Task: estimate the GGA-PBEsol result for Ta2ZrMoP4 in Pmm2 (on the lattice of Ta2NbMoP4).
Answer: density of states N(E) averaged over approximately E$_{F}$ ± 0.2 eV 0.247 states/eV per atom

Task: estimate the GGA-PBEsol result for Y4ZnAl in P4/mmm.
Answer: bulk modulus K 53 GPa